{"formula": "trigonal MoVSTe3", "sg": "#156", "xc": "vdW-DF-cx", "density of states within about 0.4 eV of the Fermi level [states/eV per atom]": 0.348, "spin polarisation near the Fermi level [%]": -17.05, "largest spin moment on one atom [μB]": 0.987}
{"formula": "CoNiCu", "sg": "P3m1", "xc": "DFT-PBE", "volume [Å³ per atom]": 11.2}
{"formula": "alpha-ZnP2", "sg": "P43212", "case": "(001) surface, 13.8 Å film", "xc": "DFT-PBEsol", "electron affinity [eV]": 3.61}
{"formula": "cubic AlCu2Ni(110) surface", "sg": "#216", "case": "6.0 Å film", "xc": "DFT-PBE", "remark": "doubtful: it includes the strain energy of another functional's geometry", "surface energy [J/m²]": 1.49}